Simulation summary

Task: estimate the HISS result for O vacancy with added F near the amorphous ZrO2/amorphous Al2O3 interface (0.1 Å into the amorphous Al2O3 from interface 1) (remark: one site in one model; the same calculation in HSE06 missed its lab check).
Answer: Et − Ev (+2/+1), a-ZrO2 1.03 eV

Task: estimate the HISS result for V_O near the a-ZrO2/a-SiO2 interface (2.7 Å into the amorphous SiO2 from interface 2, at a site bonded to 2 Si) (remark: one site in one model; a metastable level in HSE06; not converged with the cell's size; the same calculation in HSE06 missed its lab check).
Answer: Et − Ev (+2/+1), a-ZrO2 4.10 eV and Et − Ev (+1/0), a-ZrO2 3.04 eV